GeSi₃O₈ [Cmmm, no. 65], neutral Si vacancy defect (Vac_{Si}) (site 1 of 2), periodic cell with 24 atoms by PBEsol -> average displacement of first-nearest-neighbor atoms away from the defect site 0.115 Å, largest host-atom relaxation distance 0.161 Å
PtPd₃Ni₂Si₃ [Amm2, no. 38], neutral Ni vacancy defect (Vac_{Ni}), periodic cell with 36 atoms by PBEsol -> average displacement of first-nearest-neighbor atoms away from the defect site -0.020 Å, largest host-atom relaxation distance 0.093 Å
cadmium metastannate [C2/m, no. 12], neutral Sn vacancy defect (Vac_{Sn}), periodic cell with 30 atoms by PBE -> average displacement of first-nearest-neighbor atoms away from the defect site 0.211 Å, largest host-atom relaxation distance 0.656 Å
WMoN₂ [P3m1, no. 156], neutral W vacancy defect (Vac_{W}), +1% biaxial strain in the (0001) plane, 36-atom supercell by PBE -> average displacement of first-nearest-neighbor atoms away from the defect site 0.081 Å, largest host-atom relaxation distance 0.145 Å
Al₃InGa₂N₆ [P1, no. 1], neutral Ga vacancy defect (Vac_{Ga}) (site 2 of 2), periodic cell with 36 atoms by PBE -> average displacement of first-nearest-neighbor atoms away from the defect site 0.264 Å, largest host-atom relaxation distance 0.292 Å
γ-zirconium monohydride, neutral Zr vacancy defect (Vac_{Zr}), periodic cell with 32 atoms by PBEsol -> average displacement of first-nearest-neighbor atoms away from the defect site -0.167 Å, largest host-atom relaxation distance 0.239 Å
Ta₂W₂Se₅Te₃ [P3m1, no. 156], neutral Te antisite on the W site (Te_{W}) (next to 6 Se), periodic cell with 36 atoms by PBE+D3(BJ) -> average displacement of first-nearest-neighbor atoms away from the defect site 0.216 Å, largest host-atom relaxation distance 0.290 Å
boron monophosphide [Imm2, no. 44], neutral B antisite on the P site (B_{P}), -1.2% biaxial strain in the (110) plane, 32-atom supercell by PBEsol -> average displacement of first-nearest-neighbor atoms away from the defect site -0.141 Å, largest host-atom relaxation distance 0.141 Å
PtCu4 [R-3m], neutral Pt vacancy, 35-atom cell by LDA -> average displacement of first-nearest-neighbor atoms away from the defect site -0.050 Å, largest host-atom relaxation distance 0.051 Å
MoNiP [P6̄2m, no. 189], neutral Mo vacancy defect (Vac_{Mo}), periodic cell with 27 atoms by PBEsol -> average displacement of first-nearest-neighbor atoms away from the defect site -0.020 Å, largest host-atom relaxation distance 0.064 Å
ReRuB₄ [P6̄m2, no. 187], neutral Re vacancy defect (Vac_{Re}), periodic cell with 24 atoms by r²SCAN -> average displacement of first-nearest-neighbor atoms away from the defect site -0.034 Å, largest host-atom relaxation distance 0.051 Å
Ga₂AlP₃ [P3m1, no. 156], neutral Al vacancy defect (Vac_{Al}), periodic cell with 24 atoms by LDA -> average displacement of first-nearest-neighbor atoms away from the defect site -0.156 Å, largest host-atom relaxation distance 0.190 Å
rhombohedral lanthanum aluminium oxide [R3̄c, no. 167], neutral La vacancy defect (Vac_{La}), periodic cell with 40 atoms by PBEsol -> average displacement of first-nearest-neighbor atoms away from the defect site 0.094 Å, largest host-atom relaxation distance 0.273 Å
AlB₃N₄ [Amm2, no. 38], neutral N vacancy defect (Vac_{N}) (next to 4 B), periodic cell with 48 atoms by PBEsol -> average displacement of first-nearest-neighbor atoms away from the defect site 0.186 Å, largest host-atom relaxation distance 0.234 Å
SnC [P63mc], neutral Sn vacancy (site 1 of 3), 36-atom cell by PBE -> average displacement of first-nearest-neighbor atoms away from the defect site 0.270 Å, largest host-atom relaxation distance 0.276 Å
InGaSe₂ [P4/mmm, no. 123], neutral Ga antisite on the In site (Ga_{In}), periodic cell with 32 atoms by PBEsol -> average displacement of first-nearest-neighbor atoms away from the defect site -0.038 Å, largest host-atom relaxation distance 0.040 Å
InAlN₂ [I4̄2d, no. 122], neutral In vacancy defect (Vac_{In}), periodic cell with 32 atoms by PBEsol (remark: doubtful: the cell, or its vacuum, may be too small for this result) -> average displacement of first-nearest-neighbor atoms away from the defect site 0.344 Å, largest host-atom relaxation distance 0.348 Å
InGa₂AlO₆ [Cm, no. 8], neutral O vacancy defect (Vac_{O}) (site 1 of 6), periodic cell with 30 atoms by PBEsol -> average displacement of first-nearest-neighbor atoms away from the defect site -0.138 Å, largest host-atom relaxation distance 0.423 Å
lead zirconate titanate 50/50 [Amm2, no. 38], neutral O vacancy defect (Vac_{O}) (next to 2 Zr), periodic cell with 30 atoms by PBEsol -> average displacement of first-nearest-neighbor atoms away from the defect site 0.037 Å, largest host-atom relaxation distance 0.154 Å
strontium disilicide [Pnma, no. 62], neutral Sr vacancy defect (Vac_{Sr}) (9-fold site), periodic cell with 24 atoms by PBEsol -> average displacement of first-nearest-neighbor atoms away from the defect site -0.026 Å, largest host-atom relaxation distance 0.154 Å
trinickel tellurate [R3, no. 146], neutral Ni vacancy defect (Vac_{Ni}) (site 2 of 3), periodic cell with 40 atoms by PBEsol -> average displacement of first-nearest-neighbor atoms away from the defect site 0.091 Å, largest host-atom relaxation distance 0.132 Å
Na2PdC2 [P-3m1], neutral Pd-on-Na antisite, under -2% of biaxial strain in the (0001) plane (on the ordered crystal's own axes), 30-atom cell by PBEsol -> average displacement of first-nearest-neighbor atoms away from the defect site -0.332 Å, largest host-atom relaxation distance 0.346 Å
RbBe2BO3F2 [R32], neutral F vacancy, 36-atom cell by r²SCAN -> average displacement of first-nearest-neighbor atoms away from the defect site 0.051 Å, largest host-atom relaxation distance 0.051 Å
YScIn2Al2N6 [P3m1], neutral N vacancy (site 2 of 6), 36-atom cell by PBEsol -> average displacement of first-nearest-neighbor atoms away from the defect site 0.076 Å, largest host-atom relaxation distance 0.195 Å